Simulation summary

Compound  System  Theory  Remark  Result
HF$_{2}$⁻-mediated In–O bond breaking with NH$_{4}$⁺ participation in the In$_{2}$O$_{3}$ model compound In(OH)$_{2}$(H$_{2}$O)-OIn(OH)$_{2}$(H$_{2}$O) in water  reactants plus 3 explicit H2O, preformed etchant complex conc. 1 M, incoming group attaches to the metal first  LC-ωPBE-D3(BJ)/SMD//B3LYP-D4  this method missed its lab check; the metal has fewer neighbors than in many solids, so may react far more easily than its film; the metal may hold too few waters; ωB97M-V's barriers on metals are below measured ones; forms with a further bridge, which can be much lower, were left out  ΔG‡ at 25 °C (maximum rise in G from the reactants or any prior on- or off-path minimum) 54.9 kJ mol⁻¹; log10 of the per-bond transition state theory rate in s⁻¹ at 25 °C with 1 M preformed etchant complex 3.2
aqueous Si–N cleavage in a silicon nitride cluster model (ring Si(NH$_{2}$)$_{2}$NH(SiH$_{2}$NH)$_{3}$, site Si(NH$_{2}$)$_{2}$-NH, etching species OH⁻)  with 3 extra explicit water molecules and 1 M etchant, via an associative route  r²SCAN-D4/SMD//B3LYP-D4  this method missed its lab check; ωB97M-V's Si-N barriers are far below those from measured etch rates  free energy of activation ΔG$_{act}$ (25 °C, max. rise from reactants or any prior minimum) 62.7 kJ mol⁻¹; log10 of the Eyring rate constant per bond (s⁻¹) at 25 °C and 1 M etchant 1.8
the aqueous cleavage of the Si-N bond of Si(NH2)2(OH)-NH2 (a cluster model of silicon nitride) by HF2⁻ with NH4⁺  3 further explicit waters, etchant at 1 mol/L, its parts already together, associative path  ωB97M-V/C-PCM//B3LYP-D4  this method missed its lab check; ωB97M-V's Si-N barriers are far below those from measured etch rates  ΔG‡ at 25 °C (maximum rise in G from the reactants or any prior on- or off-path minimum) 26.9 kJ mol⁻¹; log10 of the per-bond transition state theory rate in s⁻¹ at 25 °C with 1 M preformed etchant complex 8.1
aqueous cleavage of the Sn-O bond of SnF$_{3}$-OSi(OH)$_{3}$ (a cluster model of a silicate of Sn) by water  microsolvated by 3 additional waters, hydrolysis in pure water  LC-ωPBE-D3(BJ)/SMD//B3LYP-D4  this method missed its lab check; the metal has fewer neighbors than in many solids, so may react far more easily than its film; the metal may hold too few waters; ωB97M-V's barriers on metals are below measured ones; forms with a further bridge, which can be much lower, were left out  free energy of activation ΔG$_{act}$ (25 °C, max. rise from reactants or any prior minimum) 71.5 kJ mol⁻¹; log10 of the reaction rate per bond in 1/s from the Eyring equation for pure water at 25 °C 0.3
the aqueous oxidation of the Ge-Ge bond of Ge(OGeH3)(GeH3)2-GeH3 (a cluster model of germanium under its native oxide) by H2O2  3 further explicit waters, etchant at 1 mol/L, one-step oxidation  ωB97M-V/C-PCM//B3LYP-D4  this method missed its lab check; ωB97M-V's barriers for Ge and SiGe are far above those from measured etch rates  free energy of activation ΔG$_{act}$ (25 °C, max. rise from reactants or any prior minimum) 152.4 kJ mol⁻¹; log10 of the Eyring rate constant per bond (s⁻¹) at 25 °C and 1 M etchant -13.9
aqueous cleavage of the Si-O bond of Si(OH)-O at a corner of the cube Si8O12, whose other corners bear H (a cluster model of SiO2) by water (helped by H3PO4)  with 3 extra explicit water molecules and 1 M etchant, via an associative route  r²SCAN-D4/SMD//B3LYP-D4  this method missed its lab check  free energy of activation ΔG$_{act}$ (25 °C, max. rise from reactants or any prior minimum) 84.7 kJ mol⁻¹; log10 of the Eyring rate constant per bond (s⁻¹) at 25 °C and 1 M etchant -2.0
the aqueous cleavage of the Ge-O bond of Ge(OH)-OGeOH (a cluster model of GeO) by HF2⁻  3 further explicit waters, etchant at 1 mol/L, an alternative to the lowest path found, associative path  ωB97M-V/C-PCM//B3LYP-D4  this method missed its lab check; rough, as a constrained structure stands in for a saddle  free energy of activation ΔG$_{act}$ (25 °C, max. rise from reactants or any prior minimum) 60.3 kJ mol⁻¹
the aqueous cleavage of the Si-O bond of SiF3-OAl(OH)2(H2O) (a cluster model of a silicate of Al) by HF2⁻  3 further explicit waters, etchant at 1 mol/L, associative path  ωB97M-V/SMD//B3LYP-D4  this method missed its lab check; another path, with a much lower barrier, may be taken instead; the metal has fewer neighbors than in many solids, so may react far more easily than its film; the metal may hold too few waters; forms with a further bridge, which can be much lower, were left out  free energy of activation ΔG$_{act}$ (25 °C, max. rise from reactants or any prior minimum) 44.9 kJ mol⁻¹; log10 of the Eyring rate constant per bond (s⁻¹) at 25 °C and 1 M etchant 4.9
the aqueous oxidation of the Si-Si bond of SiF3-SiH2CH3 (a cluster model of carbon-doped silicon) by peracetic acid  3 further explicit waters, etchant at 1 mol/L, multistep oxidation  LC-ωPBE-D3(BJ)/SMD//B3LYP-D4  this method missed its lab check  free energy of activation ΔG$_{act}$ (25 °C, max. rise from reactants or any prior minimum) 74.7 kJ mol⁻¹; log10 of the Eyring rate constant per bond (s⁻¹) at 25 °C and 1 M etchant -0.3
Si–C bond cleavage in the SiC or SiCO cluster model SiF$_{3}$-CH$_{2}$CH$_{2}$SiH$_{3}$ by F⁻ in aqueous solution  with 3 extra explicit water molecules and 1 M etchant, via an associative route  ωB97M-V/C-PCM//B3LYP-D4  this method missed its lab check  ΔG‡ at 25 °C (maximum rise in G from the reactants or any prior on- or off-path minimum) 117.9 kJ mol⁻¹; log10 of the Eyring rate constant per bond (s⁻¹) at 25 °C and 1 M etchant -7.9
Ti-O bond-breaking step in the wet etch of Ti(OSiH$_{3}$)$_{2}$(OH)-OSiH$_{3}$ (cluster model of Ti silicate) by aqueous H$_{2}$O$_{2}$ (O-O bond retained)  3 additional explicit H₂O, etchant at 1 mol L⁻¹, path starting with binding of the new group at the metal center  ωB97M-V/SMD//B3LYP-D4  this method missed its lab check; the metal has fewer neighbors than in many solids, so may react far more easily than its film; the metal may hold too few waters; ωB97M-V's barriers on metals are below measured ones; forms with a further bridge, which can be much lower, were left out  free energy of activation ΔG$_{act}$ (25 °C, max. rise from reactants or any prior minimum) 44.8 kJ mol⁻¹; log10 of the Eyring rate constant per bond (s⁻¹) at 25 °C and 1 M etchant 4.9
the aqueous cleavage of the Zr-O bond of Zr(OH)2F-OZr(OH)3 (a cluster model of ZrO2) by H3PO4  3 further explicit waters, etchant at 1 mol/L, a path on which the metal first binds the new group  PBE0-D3(BJ)/SMD//B3LYP-D4  this method missed its lab check; the metal has fewer neighbors than in many solids, so may react far more easily than its film; the metal may hold too few waters; ωB97M-V's barriers on metals are below measured ones; forms with a further bridge, which can be much lower, were left out  ΔG‡ at 25 °C (maximum rise in G from the reactants or any prior on- or off-path minimum) 44.6 kJ mol⁻¹; log10 of the Eyring rate constant per bond (s⁻¹) at 25 °C and 1 M etchant 5.0